DFT results

Hf2N2Te in P-3m1; r²SCAN (remark: metallic, and in good metals electrons carry most of the heat); B/G: 1.93; vl: 4.94 km s⁻¹; S-wave velocity VS: 2.73 km s⁻¹; average sound velocity: 3.05 km s⁻¹; Debye temperature: 357 K; minimum lattice thermal conductivity κ_min: 0.90 W m-1 K-1
tetragonal NbPd6Au in P4/mmm; r²SCAN (remark: metallic, and in good metals electrons carry most of the heat); B/G: 2.74; vl: 4.74 km s⁻¹; S-wave velocity VS: 2.35 km s⁻¹; average sound velocity: 2.63 km s⁻¹; Debye temperature: 315 K; minimum lattice thermal conductivity κ_min: 0.85 W m-1 K-1